Relaxed structures from a DFT study of Ni on Si's site at the Si core of the Frank partial of vacancy type in SiC (P63mc)

They can include metastable forms and reference structures, such as a clean host or a free molecule. Learned potentials proposed many of the starting structures, and made any amorphous part.

The defect in the perfect supercell (C384NiSi383, charge +2), relaxed in r2SCAN:
768
Lattice="15.992 -20.1532 0 15.992 20.1532 0 0 0 12.3107" pbc="T T T"
C 15.995 -18.275 0.006
C 17.769 -15.745 0.001
Si 15.992 -15.115 0.001
C 10.661 -13.227 0
C 15.992 -13.23 0.001
C 21.323 -13.229 0.001
Si 14.215 -12.596 0
Si 19.547 -12.596 0
C 8.885 -10.701 0
C 14.216 -10.703 0
C 19.546 -10.703 0
Si 10.662 -10.078 0
Si 15.992 -10.078 0
Si 21.323 -10.078 0
C 10.661 -8.189 0
C 15.992 -8.19 0
C 21.323 -8.19 0
Si 7.11 -7.561 0
Si 12.439 -7.559 0
Si 17.769 -7.558 0
Si 23.098 -7.559 0
C 7.105 -5.663 0.001
C 12.437 -5.664 0
C 17.769 -5.664 0
C 23.1 -5.664 0
Si 10.663 -5.04 0
Si 15.992 -5.04 0
Si 21.321 -5.04 0
Si 26.647 -5.042 0
C 5.328 -3.153 0.004
C 10.66 -3.151 0.001
C 15.992 -3.152 0
C 21.323 -3.151 0
C 26.651 -3.151 0
Si 8.888 -2.518 0
Si 14.216 -2.52 0
Si 19.544 -2.52 0
Si 24.869 -2.518 0
C 8.885 -0.624 0
C 14.215 -0.625 0
C 19.546 -0.626 0
C 24.875 -0.625 0
Si 10.666 0 0
Si 15.993 -0.002 0
Si 21.321 -0.001 0
Si 26.646 0.004 -0.001
C 5.333 1.888 -0.001
C 10.662 1.888 0
C 15.992 1.887 0
C 21.322 1.887 0
C 26.652 1.889 0
Si 7.115 2.523 0
Si 12.441 2.519 0
Si 17.769 2.517 0
Si 23.097 2.519 0
C 7.108 4.414 0
C 12.439 4.414 0
C 17.769 4.413 0
C 23.099 4.414 0
C 28.429 4.414 0
Si 5.333 5.038 -0.001
Si 10.663 5.037 0
Si 15.992 5.034 0
Si 21.322 5.036 0
Si 26.65 5.039 0
C 10.662 6.926 0
C 15.992 6.925 0
C 21.323 6.926 0
Si 8.885 7.557 0
Si 14.215 7.553 0
Si 19.546 7.552 0
Si 24.876 7.557 0
C 8.885 9.452 0
C 14.215 9.451 0
C 19.546 9.451 0
Si 10.66 10.073 0
Si 15.992 10.065 0
Si 21.324 10.07 0
C 10.661 11.964 0
C 15.993 11.961 0.001
C 21.322 11.966 0
Si 12.434 12.59 0
C 12.438 14.49 0.001
Si 16 15.076 0.015
Si 14.186 17.654 0.016
Si 15.098 -17.635 1.539
C 15.104 -15.745 1.539
Si 13.324 -15.114 1.539
Si 18.658 -15.115 1.539
C 13.327 -13.229 1.539
C 18.657 -13.23 1.539
Si 11.549 -12.596 1.539
Si 16.881 -12.596 1.539
C 11.55 -10.702 1.539
C 16.881 -10.703 1.539
C 22.211 -10.702 1.539
Si 7.997 -10.08 1.539
Si 13.327 -10.078 1.539
Si 18.657 -10.078 1.539
C 7.996 -8.189 1.539
C 13.327 -8.19 1.539
C 18.657 -8.19 1.539
C 23.988 -8.189 1.539
Si 9.775 -7.559 1.539
Si 15.104 -7.558 1.539
Si 20.434 -7.559 1.539
Si 25.762 -7.56 1.539
C 9.771 -5.663 1.539
C 15.103 -5.664 1.539
C 20.435 -5.664 1.539
C 25.765 -5.663 1.539
Si 7.998 -5.04 1.539
Si 13.327 -5.04 1.539
Si 18.657 -5.04 1.539
Si 23.984 -5.04 1.539
C 2.694 -3.162 1.538
C 7.994 -3.15 1.539
C 13.326 -3.151 1.539
C 18.657 -3.152 1.539
C 23.988 -3.151 1.539
C 29.309 -3.152 1.539
Si 6.224 -2.514 1.539
Si 11.552 -2.519 1.539
Si 16.88 -2.52 1.539
Si 22.207 -2.52 1.539
Si 27.523 -2.517 1.539
C 0.889 -0.617 1.539
C 6.221 -0.623 1.539
C 11.55 -0.625 1.539
C 16.881 -0.626 1.539
C 22.211 -0.625 1.539
C 27.539 -0.624 1.539
Si 2.702 -0.01 1.539
Si 8.004 0.002 1.539
Si 13.329 -0.001 1.539
Si 18.657 -0.002 1.539
Si 23.983 0.001 1.539
Si 29.305 0.012 1.539
C 2.66 1.878 1.539
C 7.997 1.888 1.539
C 13.327 1.887 1.539
C 18.657 1.887 1.539
C 23.987 1.888 1.539
C 29.316 1.89 1.539
Si 4.453 2.518 1.539
Si 9.778 2.52 1.539
Si 15.105 2.517 1.539
Si 20.433 2.518 1.539
Si 25.76 2.522 1.539
C 4.44 4.409 1.539
C 9.774 4.414 1.539
C 15.104 4.413 1.539
C 20.434 4.413 1.539
C 25.764 4.414 1.539
Si 7.999 5.039 1.539
Si 13.328 5.035 1.539
Si 18.657 5.034 1.539
Si 23.986 5.038 1.539
C 7.997 6.926 1.539
C 13.327 6.926 1.539
C 18.658 6.925 1.539
C 23.988 6.926 1.539
Si 6.22 7.557 1.539
Si 11.55 7.555 1.539
Si 16.881 7.551 1.539
Si 22.211 7.555 1.539
C 16.881 9.45 1.539
C 11.549 9.451 1.539
C 22.211 9.452 1.539
Si 7.996 10.075 1.539
Si 13.324 10.068 1.539
Si 18.658 10.065 1.539
C 13.325 11.962 1.539
C 18.657 11.961 1.539
Si 15.098 12.576 1.539
Si 20.435 12.583 1.539
C 15.099 14.481 1.539
C 20.434 14.495 1.539
Si 13.316 15.106 1.539
Si 18.643 15.076 1.539
Ni 16.884 17.617 1.54
C 15.995 -18.275 3.072
Si 17.772 -17.635 3.081
C 17.769 -15.745 3.077
Si 15.992 -15.115 3.077
C 10.661 -13.227 3.078
C 15.992 -13.23 3.078
C 21.323 -13.229 3.077
Si 14.215 -12.596 3.078
Si 19.547 -12.596 3.078
C 8.885 -10.701 3.078
C 14.216 -10.703 3.078
C 19.546 -10.703 3.078
Si 10.662 -10.078 3.078
Si 15.992 -10.078 3.078
Si 21.323 -10.078 3.078
C 10.661 -8.189 3.078
C 15.992 -8.19 3.078
C 21.323 -8.19 3.078
Si 7.11 -7.561 3.078
Si 12.439 -7.559 3.078
Si 17.769 -7.558 3.078
Si 23.098 -7.559 3.078
C 7.105 -5.663 3.077
C 12.437 -5.664 3.078
C 17.769 -5.664 3.078
C 23.1 -5.664 3.078
Si 5.332 -5.043 3.082
Si 10.663 -5.04 3.078
Si 15.992 -5.04 3.078
Si 21.321 -5.04 3.078
Si 26.647 -5.042 3.078
C 5.328 -3.153 3.073
C 10.66 -3.151 3.078
C 15.992 -3.152 3.078
C 21.323 -3.151 3.078
C 26.651 -3.151 3.079
Si 3.558 -2.5 3.108
Si 8.888 -2.518 3.078
Si 14.216 -2.52 3.078
Si 19.544 -2.52 3.078
Si 24.869 -2.518 3.078
C 3.561 -0.621 3.085
C 8.885 -0.624 3.078
C 14.215 -0.625 3.078
C 19.546 -0.626 3.078
C 24.875 -0.625 3.078
C 30.198 -0.621 3.08
Si 5.347 0.006 3.081
Si 10.666 0 3.078
Si 15.993 -0.002 3.078
Si 21.321 -0.001 3.078
Si 26.646 0.004 3.079
Si 31.966 -0.01 3.106
C 5.333 1.888 3.079
C 10.662 1.888 3.078
C 15.992 1.887 3.078
C 21.322 1.887 3.078
C 26.652 1.889 3.078
Si 7.115 2.523 3.078
Si 12.441 2.519 3.078
Si 17.769 2.517 3.078
Si 23.097 2.519 3.078
Si 28.424 2.524 3.079
C 7.108 4.414 3.078
C 12.439 4.414 3.078
C 17.769 4.413 3.078
C 23.099 4.413 3.078
C 28.429 4.414 3.078
Si 5.333 5.038 3.079
Si 10.663 5.037 3.078
Si 15.992 5.034 3.078
Si 21.322 5.036 3.078
Si 26.65 5.039 3.078
C 10.662 6.926 3.078
C 15.992 6.925 3.078
C 21.323 6.926 3.078
Si 8.885 7.557 3.078
Si 14.215 7.553 3.078
Si 19.546 7.552 3.078
Si 24.876 7.557 3.078
C 8.885 9.452 3.078
C 14.215 9.451 3.078
C 19.546 9.451 3.078
Si 10.66 10.073 3.078
Si 15.992 10.065 3.078
Si 21.324 10.07 3.078
C 10.661 11.964 3.078
C 15.993 11.961 3.078
C 21.322 11.966 3.078
Si 12.434 12.59 3.078
Si 17.772 12.576 3.082
C 12.438 14.49 3.078
C 17.771 14.482 3.082
Si 15.999 15.076 3.064
C 15.977 16.991 3.099
Si 14.186 17.653 3.063
Si 15.098 -17.634 4.623
C 15.105 -15.744 4.615
Si 13.324 -15.114 4.616
Si 18.66 -15.114 4.618
C 13.328 -13.229 4.617
C 18.657 -13.229 4.616
Si 11.549 -12.596 4.617
Si 16.881 -12.596 4.617
C 11.55 -10.702 4.617
C 16.881 -10.703 4.617
C 22.211 -10.702 4.617
Si 7.997 -10.079 4.617
Si 13.327 -10.078 4.617
Si 18.657 -10.078 4.617
C 7.995 -8.189 4.616
C 13.327 -8.19 4.617
C 18.657 -8.19 4.617
C 23.988 -8.189 4.617
Si 9.775 -7.559 4.616
Si 15.104 -7.558 4.617
Si 20.434 -7.559 4.617
Si 25.763 -7.56 4.617
C 9.771 -5.663 4.616
C 15.103 -5.664 4.617
C 20.435 -5.664 4.617
C 25.766 -5.663 4.617
Si 7.998 -5.041 4.618
Si 13.327 -5.04 4.617
Si 18.657 -5.04 4.617
Si 23.985 -5.04 4.617
C 2.67 -3.152 4.623
C 7.994 -3.152 4.614
C 13.326 -3.151 4.617
C 18.658 -3.152 4.617
C 23.989 -3.151 4.617
C 29.325 -3.152 4.617
Si 6.224 -2.514 4.624
Si 11.552 -2.519 4.616
Si 16.88 -2.52 4.617
Si 22.208 -2.519 4.617
Si 27.532 -2.514 4.613
C 0.892 -0.621 4.625
C 6.222 -0.624 4.619
C 11.55 -0.625 4.617
C 16.881 -0.626 4.617
C 22.211 -0.625 4.617
C 27.539 -0.624 4.617
Si 2.672 0.012 4.625
Si 8.004 0.002 4.617
Si 13.329 -0.001 4.617
Si 18.657 -0.002 4.617
Si 23.984 0.001 4.617
Si 29.307 0.007 4.625
C 2.667 1.89 4.618
C 7.997 1.888 4.617
C 13.327 1.887 4.617
C 18.657 1.887 4.617
C 23.987 1.888 4.617
C 29.317 1.888 4.617
Si 4.448 2.524 4.619
Si 9.777 2.52 4.617
Si 15.105 2.517 4.617
Si 20.433 2.518 4.617
Si 25.76 2.521 4.617
C 4.443 4.413 4.617
C 9.774 4.414 4.617
C 15.104 4.413 4.617
C 20.434 4.413 4.617
C 25.765 4.414 4.617
Si 7.999 5.039 4.617
Si 13.328 5.035 4.617
Si 18.657 5.035 4.617
Si 23.986 5.038 4.617
C 7.997 6.926 4.617
C 13.327 6.926 4.617
C 18.658 6.925 4.617
C 23.988 6.926 4.617
Si 6.22 7.558 4.617
Si 11.55 7.556 4.617
Si 16.881 7.552 4.617
Si 22.211 7.555 4.617
C 11.55 9.453 4.617
C 16.881 9.451 4.617
C 22.211 9.452 4.617
Si 7.996 10.075 4.617
Si 13.326 10.07 4.617
Si 18.659 10.068 4.618
C 13.328 11.966 4.616
C 18.659 11.961 4.619
Si 15.104 12.583 4.616
Si 20.437 12.589 4.619
C 15.105 14.495 4.617
C 20.434 14.49 4.617
Si 13.322 15.11 4.614
Si 18.663 15.106 4.623
Si 16.908 17.654 4.632
Si 15.987 -20.146 6.164
C 15.993 -18.265 6.157
Si 17.77 -17.628 6.158
C 17.77 -15.74 6.156
Si 15.993 -15.114 6.156
C 10.661 -13.227 6.155
C 15.992 -13.229 6.155
C 21.323 -13.227 6.155
Si 14.215 -12.595 6.156
Si 19.547 -12.595 6.155
C 8.884 -10.701 6.155
C 14.215 -10.702 6.155
C 19.546 -10.702 6.155
Si 10.662 -10.078 6.155
Si 15.992 -10.078 6.155
Si 21.323 -10.078 6.155
C 10.661 -8.189 6.155
C 15.992 -8.19 6.155
C 21.323 -8.19 6.156
Si 7.11 -7.561 6.156
Si 12.439 -7.559 6.155
Si 17.769 -7.558 6.155
Si 23.099 -7.559 6.156
C 7.108 -5.664 6.155
C 12.437 -5.664 6.155
C 17.769 -5.664 6.156
C 23.101 -5.664 6.156
Si 5.336 -5.042 6.158
Si 10.663 -5.04 6.155
Si 15.992 -5.04 6.155
Si 21.321 -5.04 6.156
Si 26.651 -5.041 6.155
C 5.333 -3.151 6.157
C 10.66 -3.151 6.154
C 15.992 -3.152 6.156
C 21.324 -3.152 6.156
C 26.659 -3.151 6.155
Si 3.566 -2.516 6.165
Si 8.888 -2.518 6.156
Si 14.216 -2.52 6.155
Si 19.545 -2.52 6.156
Si 24.873 -2.518 6.154
C 3.556 -0.624 6.156
C 8.885 -0.625 6.156
C 14.215 -0.625 6.155
C 19.546 -0.626 6.156
C 24.876 -0.625 6.155
C 30.207 -0.622 6.156
Si 5.337 0.005 6.157
Si 10.666 0 6.156
Si 15.993 -0.002 6.156
Si 21.321 -0.001 6.156
Si 26.647 0.003 6.157
C 5.332 1.889 6.156
C 10.662 1.888 6.156
C 15.992 1.887 6.156
C 21.323 1.887 6.156
C 26.652 1.888 6.156
Si 7.112 2.522 6.156
Si 12.441 2.519 6.156
Si 17.769 2.517 6.156
Si 23.097 2.519 6.156
Si 28.425 2.524 6.157
C 7.109 4.414 6.156
C 12.439 4.414 6.156
C 17.769 4.413 6.156
C 23.099 4.413 6.156
C 28.43 4.414 6.156
Si 5.334 5.04 6.156
Si 10.663 5.037 6.156
Si 15.992 5.035 6.156
Si 21.322 5.036 6.156
Si 26.651 5.04 6.156
C 10.662 6.927 6.156
C 15.992 6.926 6.156
C 21.323 6.926 6.156
Si 8.885 7.557 6.156
Si 14.215 7.554 6.156
Si 19.546 7.553 6.156
Si 24.876 7.557 6.155
C 8.885 9.452 6.155
C 14.216 9.453 6.156
C 19.547 9.451 6.156
Si 10.661 10.074 6.156
Si 15.992 10.07 6.155
Si 21.324 10.072 6.156
C 10.663 11.965 6.155
C 15.993 11.966 6.155
C 21.323 11.964 6.156
Si 12.437 12.592 6.156
Si 17.771 12.589 6.157
C 12.442 14.492 6.155
C 17.771 14.489 6.156
Si 15.998 15.109 6.157
C 15.991 17.001 6.154
Si 14.214 17.641 6.156
Si 15.1 -17.628 7.694
C 15.103 -15.739 7.694
Si 13.325 -15.112 7.694
Si 18.66 -15.112 7.694
C 13.327 -13.227 7.694
C 18.658 -13.228 7.694
Si 11.549 -12.595 7.694
Si 16.881 -12.595 7.694
C 11.55 -10.702 7.694
C 16.88 -10.703 7.694
C 22.212 -10.701 7.694
Si 7.997 -10.079 7.694
Si 13.327 -10.077 7.694
Si 18.657 -10.078 7.694
C 7.996 -8.189 7.694
C 13.326 -8.19 7.694
C 18.657 -8.19 7.694
C 23.989 -8.189 7.694
Si 9.775 -7.559 7.694
Si 15.104 -7.558 7.694
Si 20.434 -7.559 7.694
Si 25.764 -7.56 7.694
C 9.773 -5.664 7.694
C 15.103 -5.664 7.694
C 20.434 -5.664 7.694
C 25.768 -5.663 7.694
Si 8 -5.041 7.694
Si 13.327 -5.04 7.694
Si 18.657 -5.04 7.694
Si 23.987 -5.04 7.694
C 2.668 -3.151 7.694
C 7.997 -3.151 7.694
C 13.325 -3.152 7.694
C 18.657 -3.152 7.694
C 23.992 -3.151 7.694
C 29.323 -3.149 7.695
Si 6.228 -2.518 7.694
Si 11.551 -2.519 7.694
Si 16.88 -2.52 7.694
Si 22.209 -2.519 7.694
Si 27.54 -2.516 7.695
C 0.891 -0.624 7.694
C 6.22 -0.625 7.694
C 11.55 -0.625 7.694
C 16.881 -0.626 7.694
C 22.211 -0.625 7.694
C 27.542 -0.624 7.694
Si 2.669 0.007 7.694
Si 8.001 0.002 7.694
Si 13.329 -0.001 7.694
Si 18.657 -0.002 7.694
Si 23.984 0 7.694
Si 29.312 0.005 7.694
C 2.667 1.889 7.694
C 7.997 1.888 7.694
C 13.327 1.887 7.694
C 18.657 1.887 7.694
C 23.988 1.888 7.694
C 29.318 1.889 7.694
Si 4.446 2.524 7.694
Si 9.777 2.52 7.694
Si 15.105 2.518 7.694
Si 20.433 2.518 7.694
Si 25.761 2.521 7.694
C 4.443 4.414 7.694
C 9.774 4.414 7.694
C 15.104 4.413 7.694
C 20.434 4.413 7.694
C 25.765 4.414 7.694
Si 7.999 5.039 7.694
Si 13.328 5.036 7.694
Si 18.657 5.035 7.694
Si 23.986 5.038 7.694
C 7.997 6.927 7.694
C 13.327 6.926 7.694
C 18.657 6.926 7.694
C 23.988 6.926 7.694
Si 6.22 7.558 7.694
Si 11.55 7.556 7.694
Si 16.881 7.553 7.694
Si 22.212 7.555 7.694
C 11.551 9.453 7.695
C 16.881 9.453 7.694
C 22.212 9.452 7.694
Si 7.996 10.075 7.694
Si 13.326 10.072 7.694
Si 18.659 10.07 7.694
C 13.328 11.966 7.695
C 18.659 11.964 7.694
Si 15.102 12.591 7.695
Si 20.437 12.591 7.694
C 15.106 14.492 7.695
C 20.435 14.49 7.694
Si 13.327 15.114 7.694
Si 18.663 15.11 7.694
Si 16.894 17.643 7.695
Si 15.987 -20.145 9.225
C 15.993 -18.265 9.232
Si 17.77 -17.628 9.231
C 17.77 -15.74 9.233
Si 15.993 -15.114 9.233
C 10.661 -13.227 9.233
C 15.992 -13.229 9.234
C 21.323 -13.227 9.233
Si 14.215 -12.595 9.233
Si 19.547 -12.595 9.233
C 8.884 -10.701 9.233
C 14.215 -10.702 9.233
C 19.546 -10.702 9.233
Si 10.662 -10.078 9.233
Si 15.992 -10.078 9.233
Si 21.323 -10.078 9.233
C 10.661 -8.189 9.233
C 15.992 -8.19 9.233
C 21.323 -8.19 9.233
Si 7.11 -7.561 9.233
Si 12.439 -7.559 9.233
Si 17.769 -7.558 9.233
Si 23.099 -7.559 9.233
C 7.108 -5.664 9.233
C 12.437 -5.664 9.233
C 17.769 -5.664 9.233
C 23.101 -5.664 9.233
Si 5.336 -5.042 9.231
Si 10.663 -5.04 9.233
Si 15.992 -5.04 9.233
Si 21.321 -5.04 9.233
Si 26.651 -5.041 9.234
C 5.333 -3.151 9.232
C 10.66 -3.152 9.234
C 15.992 -3.152 9.233
C 21.324 -3.152 9.233
C 26.659 -3.151 9.234
Si 3.566 -2.516 9.223
Si 8.888 -2.518 9.232
Si 14.216 -2.52 9.233
Si 19.545 -2.52 9.233
Si 24.873 -2.518 9.234
C 3.556 -0.624 9.232
C 8.885 -0.625 9.233
C 14.215 -0.625 9.233
C 19.546 -0.626 9.233
C 24.876 -0.625 9.233
C 30.207 -0.622 9.233
Si 5.337 0.005 9.231
Si 10.666 0 9.233
Si 15.993 -0.002 9.233
Si 21.321 -0.001 9.233
Si 26.647 0.003 9.231
C 5.332 1.889 9.233
C 10.662 1.888 9.233
C 15.992 1.887 9.233
C 21.323 1.887 9.233
C 26.652 1.888 9.233
Si 7.113 2.522 9.233
Si 12.441 2.519 9.233
Si 17.769 2.517 9.233
Si 23.097 2.519 9.233
Si 28.425 2.524 9.231
C 7.109 4.414 9.233
C 12.439 4.414 9.233
C 17.769 4.413 9.233
C 23.099 4.413 9.233
C 28.43 4.414 9.233
Si 5.334 5.04 9.232
Si 10.663 5.037 9.233
Si 15.992 5.035 9.233
Si 21.322 5.036 9.233
Si 26.651 5.04 9.233
C 10.662 6.927 9.233
C 15.992 6.926 9.233
C 21.323 6.926 9.233
Si 8.885 7.557 9.233
Si 14.215 7.554 9.233
Si 19.546 7.553 9.233
Si 24.876 7.557 9.233
C 8.885 9.452 9.233
C 14.216 9.453 9.233
C 19.547 9.451 9.233
Si 10.661 10.074 9.233
Si 15.992 10.07 9.233
Si 21.324 10.072 9.233
C 10.663 11.965 9.233
C 15.993 11.966 9.233
C 21.323 11.964 9.233
Si 12.437 12.592 9.233
Si 17.771 12.589 9.232
C 12.442 14.492 9.234
C 17.771 14.49 9.233
Si 15.998 15.11 9.232
C 15.991 17.001 9.236
Si 14.214 17.641 9.232
Si 15.098 -17.634 10.766
C 15.105 -15.744 10.774
Si 13.324 -15.114 10.772
Si 18.66 -15.114 10.771
C 13.327 -13.229 10.772
C 18.657 -13.229 10.773
Si 11.549 -12.596 10.772
Si 16.881 -12.596 10.772
C 11.55 -10.702 10.772
C 16.881 -10.703 10.772
C 22.211 -10.702 10.772
Si 7.997 -10.079 10.772
Si 13.327 -10.078 10.772
Si 18.657 -10.078 10.772
C 7.996 -8.189 10.772
C 13.327 -8.19 10.772
C 18.657 -8.19 10.772
C 23.988 -8.189 10.772
Si 9.775 -7.559 10.772
Si 15.104 -7.558 10.772
Si 20.434 -7.559 10.772
Si 25.763 -7.56 10.772
C 9.771 -5.663 10.773
C 15.103 -5.664 10.772
C 20.435 -5.664 10.772
C 25.766 -5.663 10.772
Si 7.998 -5.041 10.771
Si 13.327 -5.04 10.772
Si 18.657 -5.04 10.772
Si 23.985 -5.04 10.772
C 2.67 -3.152 10.765
C 7.994 -3.152 10.774
C 13.326 -3.151 10.772
C 18.658 -3.152 10.772
C 23.989 -3.151 10.771
C 29.325 -3.152 10.772
Si 6.224 -2.514 10.764
Si 11.552 -2.519 10.772
Si 16.88 -2.52 10.772
Si 22.208 -2.519 10.772
Si 27.532 -2.514 10.776
C 0.892 -0.621 10.764
C 6.222 -0.624 10.77
C 11.55 -0.625 10.772
C 16.881 -0.626 10.772
C 22.211 -0.625 10.772
C 27.539 -0.624 10.772
Si 2.672 0.012 10.764
Si 8.004 0.002 10.771
Si 13.329 -0.001 10.772
Si 18.657 -0.002 10.772
Si 23.984 0.001 10.772
Si 29.307 0.007 10.764
C 2.667 1.89 10.771
C 7.997 1.888 10.772
C 13.327 1.887 10.772
C 18.657 1.887 10.772
C 23.987 1.888 10.772
C 29.317 1.888 10.772
Si 4.448 2.524 10.77
Si 9.777 2.52 10.772
Si 15.105 2.517 10.772
Si 20.433 2.518 10.772
Si 25.76 2.521 10.771
C 4.443 4.414 10.771
C 9.774 4.414 10.772
C 15.104 4.413 10.772
C 20.434 4.413 10.772
C 25.765 4.414 10.772
Si 7.999 5.039 10.772
Si 13.328 5.036 10.772
Si 18.657 5.035 10.772
Si 23.986 5.038 10.772
C 7.997 6.926 10.772
C 13.327 6.926 10.772
C 18.658 6.926 10.772
C 23.988 6.926 10.772
Si 6.22 7.558 10.772
Si 11.55 7.556 10.772
Si 16.881 7.552 10.772
Si 22.211 7.555 10.772
C 11.55 9.453 10.772
C 16.881 9.451 10.772
C 22.211 9.452 10.772
Si 7.996 10.075 10.772
Si 13.326 10.07 10.772
Si 18.659 10.068 10.771
C 13.328 11.966 10.773
C 18.659 11.961 10.77
Si 15.104 12.583 10.773
Si 20.437 12.589 10.77
C 15.105 14.496 10.772
C 20.434 14.49 10.771
Si 13.322 15.11 10.775
Si 18.664 15.106 10.766
Si 16.908 17.654 10.757
Si 17.772 -17.634 12.307
Si 5.332 -5.043 12.306
Si 3.558 -2.5 12.28
C 3.562 -0.621 12.304
C 30.198 -0.621 12.309
Si 5.347 0.006 12.308
Si 31.966 -0.009 12.282
Si 28.424 2.524 12.309
Si 17.772 12.576 12.307
C 17.771 14.482 12.307
C 15.978 16.991 12.29
